Simulation summary

r2SCAN gives interstitial O in a stack of amorphous HfO2 between TiN(001) electrodes with 5.2 more O per nm² (4.3 Å from the electrode's outer plane at interface 1, in the amorphous HfO2, 8.6×10¹³ per cm²) (remark: one site in one model) a number of electrons transferred from the defect to the electrode (Bader) of -0.67, a Bader partial charge of O of -1.23 e and a shortest bond distance from the O atom, to a neighboring Hf of 1.88 Å.
r2SCAN predicts that tetragonal BaTiO3 [P4mm] (tetragonal perovskite structure, in tension along [001], other stresses relaxed) (remark: in r2SCAN the structure is unstable, or nearly so, even before it's strained; the structure may change to another form before the highest stress) has a transverse strain along [100] at 27.5% tensile strain of -5.0 %, a transverse strain along [100] at 30% tensile strain of -5.4 %, a transverse strain along [100] at 32.5% tensile strain of -5.8 %, a transverse strain along [100] at 35% tensile strain of -6.1 %, a transverse strain along [100] at 37.5% tensile strain of -6.5 % and a transverse strain along [100] at 40% tensile strain of -6.8 %.
binary-encounter-Bethe (BEB) theory on Hartree-Fock orbitals with an ωB97M-V threshold gives gaseous SiH(OH) (name: hydrido(hydroxo)silicon) (remark: not checked against measurements) a Maxwellian electron-impact ionization rate coefficient at Te = 2 eV of 3.1e-16 m³/s, a Maxwellian electron-impact ionization rate coefficient at Te = 3 eV of 2e-15 m³/s, a Maxwellian electron-impact ionization rate coefficient at Te = 5 eV of 1e-14 m³/s and a Maxwellian electron-impact ionization rate coefficient at Te = 10 eV of 4.5e-14 m³/s.
HSE06 on r2SCAN geometries gives a Zn atom (bonded to 4 O; 3.88 Å from the defect) at interstitial H (charge -1; as H on metal; nearest metals Ga at 1.5 Å, Ga at 1.9 Å, Ga at 3.1 Å, Ga at 3.6 Å and In at 3.8 Å) in amorphous In-Ga-Zn oxide (In:Ga:Zn = 2:3:1) (remark: such values missed their lab check; a learned potential made the glass; usually not the lowest form at this charge; includes a lasting rearrangement of the glass) a nuclear quadrupole coupling constant C_Q of ⁶⁷Zn of 24.0 MHz.
HSE06 on r2SCAN+rVV10 geometries predicts that bilayer α-In2Se3 with oppositely polarized layers (tetrahedral sides outward) in AbBcA BaCcB registry (stacking listed bottom to top, anions in uppercase) (remark: not checked against measurements; a layer's own planes slip at some shifts, so it may keep its form only by symmetry) has an average electrostatic potential at the top-layer atoms relative to the bottom-layer atoms of 12.3 mV.
r2SCAN+rVV10 gives the reaction O-H* + Hf(MeCp)2Me2 → O-Hf(MeCp)2Me* + CH4 (Hf(MeCp)2Me2 = dimethylbis(methylcyclopentadienyl)hafnium) at a full inhibitor layer of acetic acid (bound by AcOH + OH* → C2H3O2* + H2O; 3.4 per nm²), less one molecule per cell, on amorphous SiO2 with 4.1 OH per nm² (1.45 nm² cell) (remark: an unconfirmed saddle; one patch of a glass that a learned potential made; the slab has a lower form) a Bader charge of the reacting O atom at the transition state of -1.51 e, a Bader charge of the reacting H atom at the transition state of 0.57 e, a Bader charge of the reacting Hf atom at the transition state of 2.19 e and a Bader charge of the reacting C atom at the transition state of -0.47 e.
rev-vdW-DF2 gives Pt in place of one Ir atom in the top plane of the stepped Ir(211) surface a Pt height above the topmost atoms of the clean surface of 0.07 Å, a Pt displacement from the ideal lattice site of 0.07 Å, a Pt–Ir nearest-neighbour distance of 2.69 Å, a Bader net atomic charge Q(Pt) of -0.20 e and a largest atomic displacement in the host lattice of 0.03 Å.
r2SCAN molecular dynamics predicts that a primary As recoil in cubic GaAs [F-43m] (struck atom bonded to 4 Ga, 14.3 eV transferred, single event, 144 atoms per cell, 0 K, initial momentum along [1 0.08 0.09], 55° off the direction to a bonded atom, Ga lying 4.5 Å downrange at a lateral offset of 1.5 Å) has a displacement of the primary knock-on atom from its lattice site at 676.28 fs of 5.11 Å.
optB88-vdW//r2SCAN+rVV10 gives the reaction Hf(OtBu)4 → C16H35HfO4* + H* (by C-H scission; Hf(OtBu)4 = tetrakis(tert-butoxo)hafnium) at a full inhibitor layer of bis(dimethylamino)dimethylsilane (bound by SiMe2(NMe2)2 → SiC6H17N2* + ½ H2; 1.9 per nm²) on bare Ru(0001) (1.57 nm² cell) (remark: not checked against measurements; the inhibitors move aside, over an unknown barrier) a saddle-point energy relative to the isolated reactants of 0.98 eV, a surface reaction barrier starting from the adsorbed state of 2.18 eV, a transition-state destabilization by the inhibitor (positive if raised), inhibited minus uninhibited surface at their respective best sites of 2.70 eV and a final-state energy with products adsorbed, relative to reactants at infinite separation of -0.17 eV.
r2SCAN+rVV10 predicts that cubic zinc-blende Zn0.67Mg0.33O with Y substituted on 4.17% of the cation sites and 2.08% of the cation sites left vacant for charge compensation (relaxed lattice parameters and positions (zero stress), one Zn29Mg16Y2O48 SQS, no configurational averaging) has an ECN(O) of 3.9 and a mean bond length at O sites of 1.972 Å.
ωB97M-V//ωB97X-D3(BJ) predicts that gaseous Sc(NH2) (name: amidoscandium) has an energy change on structural relaxation of the anion after vertical electron attachment of -0.12 eV.
transition-state theory on r2SCAN+rVV10 predicts that the reaction [C8H17S]* + MoCl5 → Cl* + [C8H17S]MoCl4 at a full inhibitor layer of 1-octanethiol (bound by OctSH + OH* → C8H17S* + H2O; 4.5 per nm²), less one molecule per cell, on amorphous Al2O3 with 7.2 OH per nm² (1.11 nm² cell, gas at 10 Pa) (remark: not checked against measurements; in the adsorbed product the ligand only bridges to the surface; one patch of a glass that a learned potential made; the slab has a lower form; with estimated vibrations) has an Arrhenius desorption energy E_des of the gaseous product, T = 400 °C of 1.17 eV, a log10 of the pre-exponential factor for product desorption in s⁻¹ at 400 °C of 21.7 and a decadic logarithm of the rate constant for release of the gaseous product from the surface in s⁻¹ at 400 °C of 13.0.
r2SCAN+rVV10 predicts that GaEt3 adsorbed on Si(111), with one CH3 on each top Si atom (molecular adsorption, coverage 0.87 nm⁻²) has a net atoms-in-molecules (Bader) charge on the adsorbate of -0.02 e and a vacuum-level change caused by the adsorbate of 0.08 eV.
r2SCAN predicts that an O atom (bonded to 4 Zn at 1.89 to 2.28 Å) in amorphous In-Zn-O with In:Zn = 1:5 (defect-free, melt-quenched sample 2) (remark: such values missed their lab check; a learned potential made the glass) has a C_Q(¹⁷O) of -2.71 MHz and a quadrupole asymmetry parameter η of 0.40.
B3LYP-D4/C-PCM with no outer waters gives aqueous [Ag(C3H2O4)(H2O)2]⁻ (roughly seesaw, singlet, ligand bound by 2 carboxyl O; ligand, in any protonation state: malonate) an O-H bond distance (most positive H) of 0.971 Å, a ZPVE of 263.9 kJ/mol and a number of atoms coordinated to Ag of 4.
HSE06 gives the point defect In(C) in cubic diamond (C) (q = -1) (remark: from a small supercell, whose images affect the defect strongly) an isotropic on-site force constant of In of 48.7 eV/Å².